Simulation summary

## Nb₃MoS₇Se [R3m], neutral niobium monovacancy (V(Nb)) (site 3 of 3), pure-element reservoirs, 36-atom supercell
rVV10 results
energy of formation: 5.3 eV

## CaMgCu [Pbcm]
DFT-r2SCAN results
cell volume per atom: 23 A^3/atom

## Rb2Ag2ZrSe2Te2 [C2], K substituting for Rb, 1 in 8
DD-r²SCANH results
computed largest gap near EF: 3.095 eV
computed energy separation between the highest filled and lowest empty states: 3.095 eV

## Li₂InAlSe₄ [I-42m], neutral indium monovacancy (V(In)), pure-element reservoirs, 40-atom supercell
DFT-HSE06 results
remark: doubtful: it includes the strain energy of another functional's geometry
energy of formation: 4.8 eV

## MgCd2HgTe4 [P3m1], neutral Te vacancy (next to 1 Hg and 3 Mg), 32-atom cell, from the pure elements
DFT-PBEsol results
energy of formation: 2.2 eV

## Cs₆Sn₂Bi₅Sb [P1]
DFT-PBEsol results
remark: doubtful: it relaxed to a cell whose proportions differ from the given one's by over 8%
electronic DOS in a window of about ±0.4 eV centered on the Fermi energy: 0.174 states/eV per atom
energy of mixing ΔE_mix (reference states: Cs₃SnSb₃ and Cs₃SnBi₃, both in space group Cm): 3.352 meV/atom

## ScMnFeB2 [I-4m2]
PBEsol+DMFT results
largest screened d-shell local moment in the paramagnetic phase: 1.188 μB
highest instantaneous on-site magnetic moment of the d electrons: 2.223 μB

## La₂Ru₂SnSi [P4mm]
DFT-r2SCAN results
C33: 85.33 GPa
C44: 17.24 GPa
Poisson's ratio (Voigt–Reuss–Hill average): 0.291
longitudinal sound speed in the polycrystalline material: 3.973 km s⁻¹
shear sound speed (polycrystalline): 2.156 km s⁻¹
Debye temperature derived from elastic moduli: 250.6 K

## Sr4O3F2 [C2/m], (110) surface, 10.2 Å film
PBEsol+D3 results
surface formation energy: 1.4 J m-2

## Ni₆ZnSn [P-6m2], silver substitutional on nickel (Ag(Ni)) (site 2 of 2), 1-in-18 replacement
DFT-r2SCAN results
unit-cell parameter a: 5.180 Å
c-axis length: 4.151 Å
mean distance between the dopant and its 12 nearest neighbours: 2.631 Å
change in cell volume per atom: 2.493 %

## hexagonal Ni₃N, copper substitutional on nickel (Cu(Ni)), 1-in-18 replacement
DFT-PBEsol results
electronic DOS in a window of about ±0.4 eV centered on the Fermi energy: 0.624 states/eV per atom

## Hg₅Se₂Te₃(100) slab [I-4m2], 9.0 Å thick
DFT-r2SCAN results
ionization potential (IP): 5.2 eV